Simulation summary

Compound; System; Method; Minimum tellurium-to-fluorine bond distance [angstrom]; Maximum bond length r_max(Te–F) [angstrom]; Te–O(oxido) bond length [angstrom]
TeOF₅⁻ (aq); octahedral coordination, spin singlet; B3LYP-D4/C-PCM with no outer waters; 1.931; 1.936; 1.818